crystal, symmetry, functional, remark, result
ScLuLa2O6, "P3m1, no. 156", GGA-PBEsol, doubtful, directionally averaged hole effective mass (harmonic mean) 2.392 mₑ
RbCsTeSe4, "Cm, no. 8", GGA-PBEsol, doubtful, directionally averaged hole effective mass (harmonic mean) 0.557 mₑ
Al2In3P5, "R3m, no. 160", GGA-PBE, -, directionally averaged hole effective mass (harmonic mean) 0.227 mₑ
PdKCsCl4, "Imma, no. 74", GGA-PBEsol, doubtful, directionally averaged hole effective mass (harmonic mean) 4.188 mₑ
TaPO5, "P4/nmm, no. 129", GGA-PBEsol, doubtful, directionally averaged hole effective mass (harmonic mean) 1.892 mₑ
SnGeSi4O12, "C2, no. 5", SCAN, doubtful, directionally averaged hole effective mass (harmonic mean) 3.158 mₑ
ScInO3, R3c, GGA-PBE, -, directionally averaged hole effective mass (harmonic mean) 1.820 mₑ; VRH shear modulus G 68.10 GPa; VRH Young's modulus 179.2 GPa; elastic stiffness constant C11 274.7 GPa; elastic stiffness constant C12 138.2 GPa; elastic stiffness constant C13 106.1 GPa
W4S3O5, "Cm, no. 8", PBE+D3(BJ), -, directionally averaged hole effective mass (harmonic mean) 0.590 mₑ